- HgZnSeS (R3m), 2 + 2 superlattice: GGA-PBE D_calc 6.209 g/cc, mean NN distance 2.468 Å, unit-cell edge length a 4.131 Å, cell length c 40.93 Å, average distance from Se to its 4 nearest neighbors 2.583 Å, average distance from S to its 4 nearest neighbors 2.507 Å
- Gd2LaYO6 (P3m1), 2 + 2 superlattice: GGA-PBEsol formation energy from the elements -3.56 eV/atom